First-principles data

wurtzite GaN [P63mc], Ge on Ga's site next to Li on Ga's site, net spin 1 μB at charge 0 and 0 μB at charge -1 by HISS (remark: such values missed their lab check) => Franck–Condon shift dFC in charge state 0, from the geometry of charge state -1 0.84 eV, mean number of phonons emitted (Huang–Rhys factor) on relaxing in charge state 0 from the charge -1 geometry 20, ħω_eff, charge state q = 0, along the 0/-1 configuration coordinate 39 meV, Franck–Condon shift dFC in charge state -1, from the geometry of charge state 0 0.93 eV, mean number of phonons emitted (Huang–Rhys factor) on relaxing in charge state -1 from the charge 0 geometry 19, ħω_eff, charge state q = -1, along the 0/-1 configuration coordinate 45 meV
AlN, Ti_Al–H_i center, M_tot = 0 μ_B at q = +2, M_tot = 1 μ_B at q = +1, metastable state at q = +2 by HSE06 (remark: one charge is never the lowest (negative U); the pair isn't bound at some charges; such values missed their lab check) => Franck–Condon shift dFC in charge state +2, from the geometry of charge state +1 0.90 eV, mean number of phonons emitted (Huang–Rhys factor) on relaxing in charge state +2 from the charge +1 geometry 12, ħω_eff, charge state q = +2, along the +2/+1 configuration coordinate 66 meV, Franck–Condon shift dFC in charge state +1, from the geometry of charge state +2 0.91 eV, mean number of phonons emitted (Huang–Rhys factor) on relaxing in charge state +1 from the charge +2 geometry 14, ħω_eff, charge state q = +1, along the +2/+1 configuration coordinate 61 meV